Simulation summary

| crystal | space group | system | method | remark | result |
|---|---|---|---|---|---|
| monoclinic HfNb2S8Sn | P2/m | neutral antisite tin on the sulfur sublattice (next to 1 Nb and 2 Sn), 24-atom cell | rVV10 | - | density of states within about 0.4 eV of the Fermi energy 0.389 states/eV per atom |
| cubic NiPdSb(110) slab | F-43m | 6.2 Å film | TM | - | work function Φ 4.71 eV |
| tetragonal Ba2O4Sc(100) slab | I4/mmm | 6.2 Å film | WC | - | density of states within about 0.2 eV of the Fermi energy 1.085 states/eV per atom |
| Sr3NBi | Pm-3m | P substituting for N, 1 in 7 | WC | doubtful: it includes the strain energy of another functional's geometry | substitution energy 0.72 eV |